{"formula": "Sr3CuIrO6", "sg": "C2/c", "xc": "DFT (PBEsol)", "ΔEf [eV atom⁻¹]": -1.98}
{"formula": "Ba4SnBr10", "sg": "I4/m", "xc": "SCAN", "calculated lowest direct bandgap [eV]": 3.894}
{"formula": "Sr2AuAl", "sg": "Amm2", "xc": "DFT (PBEsol)", "bulk modulus B0 [GPa]": 34}
{"formula": "MnCoNi₂", "sg": "No. 47", "case": "+1.5% biaxial strain in the (001) plane", "xc": "DFT (PBEsol)", "longest Ni bond length in the first coordination shell [Å]": 2.507, "(001) out-of-plane strain [%]": -0.832}
{"formula": "Zr2TiAg3", "sg": "P4/mmm", "case": "on the lattice of Zr2TiZn3", "xc": "WC", "magnetic moment per atom [μB/atom]": 0.15}
{"formula": "Ga₂InPAs₂", "sg": "No. 156", "case": "-3% biaxial strain in the (0001) plane", "xc": "HSE06 hybrid DFT", "calculated lowest direct bandgap [eV]": 1.022, "ΔE vs. the undeformed cell [meV per atom]": 21.62, "average in-plane normal stress (+ tensile, − compressive) [GPa]": -5.715}
{"formula": "VSn₃Se₈", "sg": "No. 164", "case": "-0.75% biaxial strain in the (0001) plane", "xc": "DFT-LDA", "magnetic moment per atom [μB/atom]": 0.10}
{"formula": "SrCaZn4Al4N8", "sg": "P1", "xc": "DFT (PBEsol)", "volumetric mass density [g cm⁻³]": 4.781, "average nearest-neighbor distance [Å]": 1.977, "cell length a [Å]": 5.913, "b [Å]": 5.992, "c [Å]": 6.440, "⟨d⟩ from the Zn site to its 4 NNs [Å]": 2.071}
{"formula": "MgPbZnSe₃", "sg": "No. 186", "case": "at 6 GPa", "xc": "DFT (PBEsol)", "volume per atom [Å³/atom]": 25.1}
{"formula": "PbFI", "case": "free-standing 2D crystal, +2% uniaxial strain in its plane, at right angles to a shortest lattice vector, other dimensions held", "xc": "SevenNet-0 (machine-learned potential)", "ΔE vs. the undeformed cell [meV per atom]": 1.373, "uniaxial stress (tension positive) [N/m]": 0.708}
{"formula": "TiAu4", "sg": "I4/m", "xc": "DFT (PBEsol)", "volume per atom [Å³/atom]": 16.5}
{"formula": "La₂Co₄SiGeN₂", "sg": "No. 38", "case": "spins ferromagnetic", "xc": "HSE06 hybrid DFT", "remark": "doubtful: it includes the strain energy of another functional's geometry", "ΔEf [eV atom⁻¹]": -0.56}